First-principles data

adsorbate-free W(110), surface W atom (bonded to 10 W, and to 2 C of the adsorbate; level with the adsorbate-free surface's top heavy atom) beside intact adsorbed (2,4-dimethylpentadienyl)(ethylcyclopentadienyl)ruthenium, areal coverage of 0.88 per square nanometer; r²SCAN+rVV10 (remark: partly dissociated, with a bond stretched by over 18%); d_min(W–W): 2.66 Å; longest W–W bond length: 3.20 Å; closest W–C contact distance to the adsorbate: 2.22 Å; maximum bond length r_max(W–C_ads): 2.25 Å